Q: What does PET-OMAD-S (machine-learned potential) give for C1 N2 Ti2 V1 in P-3m1?
A: The bulk modulus is 279 GPa.

Task: estimate the GGA-PBEsol result for N3 Sc2 Y1 in I4/mmm.
Answer: bulk modulus 191 GPa

Task: estimate the MACE-MPA-0 (machine-learned potential) result for Al4 As3 Ga4 N4 P1 in R3m.
Answer: bulk modulus 86 GPa

Q: What does r²SCAN give for ordered PtAl0.25Ga1.75 in P-43m?
A: The bulk modulus is 138 GPa.

Task: estimate the MACE-MPA-0 (machine-learned potential) result for ordered Zr0.5Ti0.5Si in P21/m.
Answer: bulk modulus 150 GPa

Task: estimate the PET-MAD-S 1.6 (machine-learned potential) result for In1 N6 Sc4 Y1 in Cmmm.
Answer: bulk modulus 181 GPa

Q: What does PET-OMAD-S (machine-learned potential) give for Cd1 Mg5 in C2/m?
A: The bulk modulus is 39 GPa.

Q: What does MACE-MPA-0 (machine-learned potential) give for Pt1 Ti2 Zn1 in P4mm?
A: The bulk modulus is 135 GPa.